Computed values

formula  symmetry  method  remark  mixing enthalpy with respect to I4/mmm ZrRu2Si2 and I4/mmm ZrRu2Ge2 [meV per atom]
ZrRu2SiGe  I4mm  AM05  doubtful: it includes the strain energy of another functional's geometry  -6.571